When an S atom (bonded to O and Si of the surface) of reacted atomic S (turned into HOS (with OH from the slab, on Si)) on α-quartz SiO2(0001) surface at a geminal hydroxyl coverage of 9.7 nm⁻² (coverage 0.70 per nm²) is calculated with r²SCAN+rVV10 (remark: other products may be lower), the adsorbate–surface S–O bond length is 1.68 angstrom, the adsorbate–surface S–Si bond length is 2.12 angstrom and the z coordinate relative to the highest non-hydrogen atom of the slab without adsorbate is 1.0 angstrom.
When the reaction SiH3CH3* → CH3* + SiH3* on Si-terminated CoSi2(111) precovered with 9.9 Cl per nm² (1.12 nm² cell) is calculated with harmonic transition-state theory on r²SCAN+rVV10//rev-vdW-DF2 (remark: the same calculation in rev-vdW-DF2 missed its lab check on clean surfaces' barriers; the layer has a lower arrangement that the search missed; the surface itself rearranges; may include a further rebuilding of the surface; no saddle, and the path may rise further), the log10 of the reactive sticking probability at 300 °C, assuming no blocking by the layer is -28.1.
When an O atom (bonded to 1 In and 3 Zn; 3.60 Å from the defect) at an O vacancy (charge 0; the missing O was bonded to 2 In and 1 Zn; nearest metals Zn at 1.6 Å, In at 1.7 Å, In at 1.8 Å, In at 3.3 Å and Zn at 3.6 Å) in amorphous In-Zn oxide (In:Zn = 1:2) is calculated with HSE06 on r²SCAN geometries (remark: such values missed their lab check; a learned potential made the glass), the ¹⁷O QCC (C_Q) is 2.37 MHz.
We ran r2SCAN meta-GGA on one excess W atom in AlTi2C [P63/mmc] (having taken the site of one Ti, which it pushed off) and found that its atomic magnetic moment of tungsten is 0.06 Bohr magnetons, its V_rel is 11.6 Å^3, its nearest W–C separation is 2.08 angstrom and its nearest W–Ti separation is 2.62 angstrom.
We ran PBE0-D3(BJ)//ωB97X-D3(BJ) on the gas-phase protolysis CrO2Cl2 + HN(CH3)2 → CrO2(N(CH3)2)Cl + HCl (remark: the same calculation in ωB97M-V missed its lab check on transition metals' reaction enthalpies) and found that its enthalpy change from reactants to products at 298 K is -27.1 kJ mol⁻¹.
When antipolar orthorhombic Pbca HfO2 with cation fractions of 9.38% lanthanum and 9.38% vanadium (stress-free, one quasi-random Hf26La3V3O64 cell) is calculated with HSE06 on r²SCAN+rVV10 geometries (remark: not checked against measurements; the polar phase is strongly distorted), the total energy difference with respect to the polar Pca2_1 polymorph is 55.3 meV per formula unit.
When the Br interstitial (Br_i) in Al3Ru2 [I4/mmm] (under 1 bar of Br2, if no compound forms) is calculated with r²SCAN+rVV10 on rescaled r²SCAN geometries (remark: not checked against measurements; the small cell strains the interstitial, raising its energy), the base-10 logarithm of the solid solubility of bromine at 100 °C in atoms per matrix atom is -89.0, the base-10 logarithm of the solid solubility of bromine at 400 °C in atoms per matrix atom is -51.8 and the base-10 logarithm of the solid solubility of bromine at 800 °C in atoms per matrix atom is -34.5.
When the complex formed by a substitutional Si impurity at the La site and the H interstitial (Si_La–H_i) in A-type lanthana (charge 0, Cs symmetry, local vibrational mode: the highest of 7) is calculated with r2SCAN meta-GGA, the KE(defect H)/KE(mode) is 0.97 and the angle between the c axis and the displacement of the defect H atom is 90 degrees.
We ran HSE06 ΔSCF on r²SCAN geometries on the complex formed by a substitutional Si impurity at the In site and the H interstitial (Si_In–H_i) in indium(III) phosphide (charge 0, atom: Si with 1 H at 1.53 Å and 4 P at 2.30 to 2.82 Å, part of the defect) (remark: such values missed their lab check; one k-point can split like atoms by about 0.3 eV; the frozen core may make Si's shifts 10 to 20% too large) and found that its Si 2p binding energy minus that of silicon substituting for indium in charge state +1 is -0.71 eV.
We ran optB88-vdW//rev-vdW-DF2 on the surface reaction Al(CH3CH(CH2)CH3)F(ads) → AlF(ads) + CH3CH(CH2)CH3(ads) on aluminum-terminated NiAl(100) (remark: the same calculation in rev-vdW-DF2 missed its lab check; the saddle has no imaginary mode on a rigid slab; the barrier may be too low, as DFT didn't follow the whole path) and found that its activation barrier relative to the adsorbed reactant is 0.42 eV.
When an ordered monolayer of the carboxylic acid C7H5F9O2 (R-COOH → RCOO* + ½ H2, R = 1H,1H,2H,2H-perfluorohexyl) on (111) face of bare gold (2.75 molecules per nm², 1 per cell) is calculated with r²SCAN+rVV10 on rev-vdW-DF2 geometries (remark: this kind of calculation missed its lab check; such changes were mostly too negative; without the herringbone reconstruction), the work function shift ΔΦ on coating is 0.18 eV.
We ran r²SCAN-D4//ωB97X-D3(BJ) on the gas-phase dissociative ionization e⁻ + Cr(CO)5(OH2) → Cr(CO)4(OH2)⁺ + CO + 2 e⁻ (remark: not checked against measurements; the double hybrid and the other functionals disagree; a ground state's spin is unsure) and found that its 0 K thermochemical threshold energy is 9.17 eV.
We ran HSE06 hybrid DFT on an N atom (bonded to 2 Al at 1.92 to 1.99 Å and 2 Ga at 1.94 to 1.96 Å; 3.2 Å from the defect's centre; 0.8 Å into the Al0.25Ga0.75N from the interface at the N face (000-1) of Al0.25Ga0.75N) at an N dangling bond (backed by three Ga) with O in place of the N (charge 0; 1.2 Å into the Al0.25Ga0.75N from the interface at the N face (000-1) of Al0.25Ga0.75N) in a stack of Al2O3 on Al0.25Ga0.75N(0001) (remark: one small model of the interface; the glass has partly ordered) and found that its net charge on N from ground-state IAO population analysis is -0.93 e.
We ran r²SCAN on r²SCAN+rVV10 geometries on a surface Mo atom (bonded to 10 Mo, and to N and Si of the adsorbate; 0.2 Å above the adsorbate-free surface's top heavy atom; one of 2 alike) beside reacted SiH2(NHtBu)2 (split into C8H21N2Si (on Mo) and H (on Mo)) on clean (110) surface of molybdenum (coverage 0.65 per nm²) (remark: other products may be lower) and found that its Mo Bader charge (ground state) is 0.21 e and its Bader charge on core-ionised Mo, counting the hole's positive charge is -0.23 e.
We ran optB88-vdW//rev-vdW-DF2 on the splitting of adsorbed SiCl2F into adsorbed SiClF and one chlorine adatom on the silicon-terminated (210) face of HfSi (axis lengths b < c < a) (remark: not checked against measurements) and found that its reaction energy E_rxn, non-interacting separate adsorbates is -0.08 eV.
When a CuInP2S6-type monolayer of CuInP2Se6 (at -1% biaxial strain, relaxed from a polar start, dipole pointing up) is calculated with PBEsol with spin-orbit coupling (remark: not checked against measurements), the VBM at Γ relative to the vacuum level above is -5.212 eV and the conduction band minimum at Γ relative to the top vacuum level is -4.245 eV.
When a substitutional Pt impurity at the Zr site (Pt_Zr) in m-zirconium dioxide (net spin 0 μB at charge -2 and 1 μB at charge -3) is calculated with r2SCAN meta-GGA (remark: one charge is never the lowest (negative U); one charge would lose its carrier to a band; such energies were too low in their lab check), the vertical photoionization energy for electron emission from charge state -3 is 1.36 eV.
When a short-circuited CoSi2(001)/Hf0.5Zr0.5O2(001)/CoSi2(001) capacitor with a ferroelectric Pca2_1 film and Si-terminated electrodes (8 cation planes thick, ordered alloy, fluorite-type CoSi2 strained to fit the film, abrupt single-domain model, polarization counted from cubic fluorite, with 1/2 O removed for each outermost cation at its top interface, polarized away from the top interface, planes counted from the interface that the polarization points away from) is calculated with r²SCAN+rVV10 (remark: not checked against measurements; the electrode is strained by up to 5.1%), the average Bader charge of the cations in cation plane 1 is 2.43 e, the average Bader charge of the cations in cation plane 2 is 2.67 e, the average Bader charge of the cations in cation plane 3 is 2.67 e, the average Bader charge of the cations in cation plane 4 is 2.67 e, the average Bader charge of the cations in cation plane 5 is 2.67 e and the average Bader charge of the cations in cation plane 6 is 2.67 e.
When Pt(MeCp)Me3 adsorbed on fluorinated rutile TiO2(110), with 5.2 terminal F and 5.2 bridging F per nm² (coverage 0.87 per nm², intact) is calculated with r²SCAN+rVV10 (remark: the gap nearly closes, so it's sensitive to the cell and method; the surface is metastable, as it has a lower form), the q_ads (Bader, net) is 0.51 e, the change in vacuum level on adsorption is -1.63 eV and the adsorbate spin magnetic moment from Hirshfeld partitioning (absolute value) is 0.47 Bohr magnetons.
When the band of the Zn-C stretch of CH2 bonded to C and Zn (mixed with the Ga-O stretch of O bonded to Ga, In and Zn; one mode per cell) at the reacting site after the step O-H* + ZnEt2 → O-ZnEt* + C2H6 on a-InGaZnO4 terminated by OH at an areal density of 6.9 nm⁻² (1.2 nm² cell) is calculated with rev-vdW-DF2 (remark: such values missed their lab check in r2SCAN+rVV10; one small patch, and a learned potential made the glass; the product may have lower forms), the vibrational frequency in the harmonic approximation is 521 cm⁻¹.
We ran r²SCAN+rVV10 on the Na interstitial (Na_i) in Ge4SeS3 [P-1] (an ordered alloy) and found that its closest sodium–sulfur distance, charge state +1 is 2.50 angstrom.
When Si2H6(ads) → SiH3SiH2(ads) + H(ads) on Mo3Si(110) (Si termination, Cl precoverage 8.9 nm⁻²) (1.35 nm² cell) is calculated with harmonic transition-state theory on RPBE//rev-vdW-DF2 (remark: an adsorbed state may be short-lived; the layer rearranges into a higher form than its reference, and a lower one may exist; no saddle, and the path may rise further; the reactant is unbound in this method, so this means little), the log10 of the forward rate constant in s⁻¹ at 200 °C is -12.2, the log10 of the forward rate constant in s⁻¹ at 300 °C is -8.3 and the log10 of the forward rate constant in s⁻¹ at 400 °C is -5.6.
When Be on Al's site next to Ti on Al's site in wurtzite AlN [P63mc] (charge -1, spin 1/2, about Cs symmetry, nucleus: Be with 4 N at 1.81 to 1.88 Å, part of the defect, 2.86 Å from the atom with the most spin) is calculated with HSE06 hybrid DFT, the smallest-magnitude principal ⁹Be hyperfine value is -0.59 MHz, the intermediate-magnitude principal ⁹Be hyperfine value is 0.63 MHz and the principal hyperfine value of Be-9, largest in magnitude is 0.80 MHz.
We ran G0W0@ωB97X-D3(BJ)//ωB97X-D3(BJ) on gaseous Mg(OH) (name: hydroxomagnesium) (remark: not checked against measurements) and found that its binding energy of occupied level 1, counted from the highest, with levels of like energy grouped is 7.6 eV, its binding energy of occupied level 2, counted from the highest, with levels of like energy grouped is 10.5 eV, its binding energy of occupied level 3, counted from the highest, with levels of like energy grouped is 15.7 eV and its binding energy of occupied level 4, counted from the highest, with levels of like energy grouped is 28.8 eV.